Simulation summary

| compound | functional | shortest bond from adsorbate C to surface Pt [Å] | C-N bond length within the adsorbate [Å] |
|---|---|---|---|
| CH2N(CH2)CH2 adsorbed on the Pt(111) surface | rev-vdW-DF2 | 2.11 | 1.42 |